Simulation summary

r²SCAN predicts that Li₂TeF₆ in P312, No. 149 has a total energy minus that of the P-31m configuration in which 67% of pairs are unlike of 64.96 meV per atom.
MACE-MPA-0 (machine-learned potential) predicts that TiSn₂O₆ in P312, No. 149 (remark: doubtful: a label or description may not fit the structure that was computed) has a total energy minus that of the P-31m configuration in which 67% of pairs are unlike of -45.94 meV per atom.